First-principles data

Q: What does MACE-MPA-0+D3(BJ) (machine-learned potential) give for ordered Ga0.5Al0.5P0.75Sb0.25 (space group Cm, #8)?
A: The bulk modulus is 82 GPa.

Task: estimate the r2SCAN meta-GGA result for HfNb3Co8Ru4 (space group Pm-3m, #221).
Answer: density of states within about 0.4 eV of the Fermi level 0.966 states/eV per atom, spin polarisation near the Fermi level -3.59 % and largest spin moment on one atom 1.876 μB

Task: estimate the rev-vdW-DF2 result for VTiNbS6 (space group Cm, #8) (-0.75% axial strain in the [010] direction).
Answer: volume 18 Å³ per atom

Q: What does rev-vdW-DF2 give for AuS (space group P21/c, #14)?
A: The calculated smallest direct gap is 0.466 eV.

Task: estimate the PET-OMat-S (machine-learned potential) result for Sn3Zn2Te5 (space group R-3m, #166) (remark: without LO-TO splitting).
Answer: highest zone-center phonon frequency 137 cm⁻¹

Q: What does optB88-vdW give for LiVPtCd (space group F-43m)?
A: The volume is 15 Å³ per atom.

Q: What does r2SCAN meta-GGA give for CoSc2O (space group R-3m, #166)?
A: The elastic Debye temperature is 492.6 K.

Q: What does rMS-RPBEl give for In5SiS4 (space group I4/m, #87) (remark: doubtful: it includes the strain energy of another functional's geometry)?
A: The formation energy is -0.2 eV per atom.

Q: What does PET-OMat-S (machine-learned potential) give for ZrRu2Sn (space group Fm-3m, #225)?
A: The formation energy is -0.6 eV per atom.

Q: What does r2SCAN meta-GGA give for SiSn (space group P-4m2)?
A: The elastic Debye temperature is 325.9 K.

Task: estimate the r2SCAN+rVV10 result for TiPtTe4 (space group P2/m).
Answer: density of states within about 0.2 eV of the Fermi level 0.520 states/eV per atom

Task: estimate the HSE06+D3 result for AlGa3Te3Se (space group Cm) (+1% biaxial strain in the (001) plane).
Answer: volume 30 Å³ per atom

Task: estimate the vdW-DF3-opt2 result for MoPd4 (space group I4/m, #87) (+3% (001) biaxial strain, out-of-plane dimension fixed).
Answer: density of states within about 0.2 eV of the Fermi level 0.874 states/eV per atom

Task: estimate the r2SCAN meta-GGA result for CaAl2Se2S2 (space group P-4, #81).
Answer: mean electron effective mass 0.32 electron masses

Q: What does r2SCAN meta-GGA give for Au2CuIn4 (space group R-3m, #166) (using the Au2CuSn4 cell parameters)?
A: The mean distance to the nearest neighbour is 2.716 Å and the mean distance from the In site to its first shell of neighbours is 3.060 Å.

Q: What does r2SCAN meta-GGA give for ordered Cd0.375Hg0.125Zn0.5Se (space group R3m, #160) (4.5 GPa)?
A: The volume is 24 Å³ per atom.